Simulation summary

Within r²SCAN, α-cesium tin bromide is found to have a single-crystal elastic constant C44 of 5.83 GPa, a ν_VRH of 0.299, a longitudinal sound speed in the polycrystalline material of 2.923 km/s, a vt (polycrystal) of 1.564 km/s and a Debye temperature from elastic constants of 152.8 K.

layered lithium cobalt oxide was studied in r²SCAN, where its calculated electronic band gap equals 1.9 eV.

Within PBEsol, TiTaN [Cmmm] (sheared by +1.8% between the [100] and [001] axes) is found to have a density of electronic states g(E) within roughly 0.2 eV on either side of the Fermi level of 0.551 states/eV per atom.

A sheet of Mo2S3Se was studied in LDA+SOC (remark: doubtful), where its electron affinity equals 4.1 eV.

Within r2SCAN0, CaMg3H8 [Immm] (at 4.5 GPa) is found to have a calculated smallest valence-to-conduction band gap at the same k-point of 5.540 eV.

CoAu2In3 [P3m1] was studied in PBEsol, where its volume equals 19 Å³/atom.

RuRhCo8 [P3m1] (uniaxially strained by +2% along [11-20], zero transverse strain) was studied in PBE, where its calculated electronic band gap equals 0.0 eV.

Nb2WMoS8 [Cm] (-3.6% equibiaxial strain in (100), other strain components zero) was studied in GFN1-xTB (tight binding), where its density of electronic states g(E) within roughly 0.4 eV on either side of the Fermi level equals 0.623 states/eV per atom.